{"compound": "pristine aluminum (111) substrate", "system": "Mo atom (in MoO2; bonded to 2 O, and to 9 Al of the surface) of the adsorbed product of the step MoO2Cl* → MoO2* + Cl* (earlier: MoO2Cl2 dissociates at its bond to Cl), surface coverage 0.91 nm⁻²", "method": "r2SCAN ΔSCF on r2SCAN+rVV10 geometries", "remark": "its lab check passed, but had no case like this; its calibration, in a metal, may not carry over; the product may have lower forms; less sure for a transition metal in a compound", "BE(Mo 3d5/2) relative to the Fermi edge with single-line experimental calibration [eV]": 227.35}
{"compound": "the gas-phase ion-pair formation e⁻ + ZrFCl2 → ZrFCl⁺ + Cl⁻ + e⁻", "method": "ωB97M-V//ωB97X-D3(BJ)", "remark": "not checked against measurements", "thermochemical threshold Eth(0 K) [eV]": 8.92}
{"compound": "alpha-quartz SiO2", "space_group": "P3_221", "system": "(Sn_Si + F_i) complex, charge 0, spin 1/2, about C1 symmetry, nucleus: Si with 4 O at 1.60 to 1.62 Å, 3.81 Å from the atom with the most spin", "method": "PBEsol on HSE06 geometries", "remark": "HSE06, which gave the structure, may spread the hole too far", "Voronoi spin population of the atom [electrons]": 0.000}
{"compound": "free-standing (001) slab of monoclinic (P21/c) Hf0.5Zr0.5O2 with 6 cation layers", "system": "alternating Hf/Zr layers, coverage of 2 HF per 27 Å² surface cell on each side", "method": "one-shot HSE06 on r2SCAN+rVV10 orbitals and geometries", "remark": "this method missed its lab check; sensitive to the arrangement of H; the k-mesh can miss a band edge", "ionization energy (IE) from the bulk VBM to the higher of the two faces' vacuum levels [eV]": 8.73, "IE from the bulk valence band edge (lower-E_vac face) [eV]": 7.48}
{"compound": "a-Ta2O5 (4.7 OH/nm²)", "system": "tetrakis(dimethylamido)hafnium adsorbed on a full inhibitor layer of ethanol (bound by EtOH + OH* → C2H5O* + H2O; 4.7 per nm²), less one molecule per cell,, 1.27 nm² periodic slab, gas held at 10 Pa", "method": "transition-state theory on HSE06-D3(BJ)//r2SCAN+rVV10", "remark": "not checked against measurements; one patch of a glass that a learned potential made; the slab has a lower form; with estimated vibrations", "log10 of the fractional coverage of physisorbed or chemisorbed intact molecules in equilibrium with the gas at 250 °C, not counting reactions": -4.0}
{"compound": "Ge-I", "system": "Co_Ge center, spin magnetic moments of 2 and 3 μB in charge states -1 and -2, respectively", "method": "r2SCAN + one-dimensional multiphonon theory with HSE06 coupling", "remark": "depends on the cell's size; the carrier changes its orbital on the way; this level is far from its measurements; other routes probably dominate; such values missed their lab check badly, and real capture can be far faster", "direct non-radiative multiphonon capture cross-section for electrons at 300 K, defect initially in charge state -1 [cm²]": 3.4e-18}
{"compound": "gas-phase reaction Si(nPr)(OMe)3 → Si(nPr)(OMe)2 + OMe", "method": "a collision-limit estimate on r2SCAN-D4//PBE0-D3(BJ)", "remark": "not checked against measurements", "upper-limit estimate of log10(k∞ / s⁻¹) at T = 200 °C": -32.8, "upper-limit estimate of log10(k∞ / s⁻¹) at T = 300 °C": -23.6, "upper-limit estimate of log10(k∞ / s⁻¹) at T = 400 °C": -17.2}
{"compound": "hexagonal GaN", "system": "Cl_i center", "method": "r2SCAN with HSE06 band edges", "remark": "a lower state may be missing; a further charge may be stable", "highest stable defect charge state [e]": 1, "minimum stable charge q_min [e]": -1}
{"compound": "baddeleyite-type HfO2", "system": "As_O center, 4-coordinate O site, mean O–Hf bond length 2.20 Å, spin-only moments 0 μB (charge +5) and 1 μB (charge +4), charge +5 in a higher-lying local minimum", "method": "DD-r2SCAN", "remark": "it has rearranged away from the named sites; one charge is never the lowest (negative U); an unsure charge correction", "offset ΔQ of the potential energy curve minima for charge states +5 and +4 [amu^½ Å]": 7.50, "max. atomic displacement, +5/+4 [Å]": 0.58}
{"compound": "amorphous In-Ga-Zn oxide (In:Ga:Zn = 1:1:4)", "system": "Ga atom (neighbours O at 1.83, 1.86, 1.87 and 1.90 Å; nearest metal In at 3.08 Å; 2.41 Å from the defect) at interstitial H (charge +1; as a hydroxyl; nearest metals Ga at 2.4 Å, Zn at 2.6 Å, In at 2.6 Å, Ga at 3.1 Å and Ga at 3.5 Å)", "method": "LAK on r2SCAN geometries", "remark": "such values missed their lab check; a learned potential made the glass; the sign means little, as η is near 1", "C_Q (e²qQ/h) of ⁷¹Ga [MHz]": -16.0, "quadrupolar asymmetry parameter ηQ": 0.95}
{"compound": "a-InGaZnO4 (6.9 OH/nm²)", "system": "C atom (in C6H18N3Ti; bonded to 3 H and N; one of 6 alike) of the adsorbed product of the step O-H* + Ti(NMe2)4 → O-Ti(NMe2)3* + HNMe2, surface coverage 0.86 nm⁻²", "method": "PBEsol ΔSCF on r2SCAN+rVV10 geometries", "remark": "its lab check passed, but had no case like this; one small patch, and a learned potential made the glass; the surface is metastable, as it has a lower form; the product may have lower forms", "C 1s XPS binding energy referred to the vacuum level of the surface before adsorption and calibrated to a single measured peak [eV]": 290.16}
{"compound": "rhombohedral Sb2Te3", "system": "La_Sb center", "method": "DD-RSH-CAM", "minimum La–Te interatomic distance in charge state 0 [Å]": 3.18, "La displacement from the ideal lattice site, charge state 0 [Å]": 0.02}
{"compound": "an isolated pair of neutral As and Au atoms", "system": "lowest electronic state found, classical scattering by the repulsive part of the potential, by centre-of-mass energy", "method": "scalar-relativistic LDA", "remark": "not checked against measurements", "transport cross section at 100 eV [Å²]": 4.74, "transport cross section at 300 eV [Å²]": 3.15, "transport cross section at 1000 eV [Å²]": 1.79, "transport cross section at 3000 eV [Å²]": 0.992}
{"compound": "α-Al2O3", "space_group": "R-3c", "system": "As on Al's site, charge -1, spin 1/2, about C3 symmetry, nucleus: Al with 6 O at 1.85 to 1.99 Å, 4.63 Å from the atom with the most spin, mean of 3 alike", "method": "r2SCAN on HSE06 geometries", "remark": "the isotropic part lacks core polarization", "²⁷Al isotropic hyperfine coupling constant [MHz]": 3.40, "b(²⁷Al) = (A∥ − A_iso)/2 [MHz]": 0.42}
{"compound": "TaAs", "space_group": "I4_1md", "system": "freestanding 0.59 nm (001) film, asymmetric slab of 4 atomic layers, Ta-terminated top surface, 300 K, transport along the higher-conductivity in-plane <100> direction", "method": "RPBE on rescaled r2SCAN geometries", "remark": "not checked against measurements", "ballistic conductance per unit width at E − EF = -0.2 eV [G₀/nm]": 6.29, "ballistic conductance per unit width at E − EF = -0.1 eV [G₀/nm]": 5.42, "ballistic conductance per unit width at E − EF = +0.1 eV [G₀/nm]": 4.46, "ballistic conductance per unit width at E − EF = +0.2 eV [G₀/nm]": 4.93}
{"compound": "second transition state in the aqueous cleavage of the Ge-Ge bond of GeF3-GeH3 (a cluster model of germanium) by HF2⁻", "system": "3 further explicit waters, etchant at 1 mol/L, associative path; at this point: Ge-F forms and H transfer", "method": "ωB97M-V/SMD//B3LYP-D4", "Wiberg index of the scissile Ge–Ge bond to the leaving group": 0.90, "IAO-derived charge of the germanium center [e]": 1.48, "IAO charge on the leaving Ge [e]": 0.27, "WBI(Ge–F, forming)": 0.15}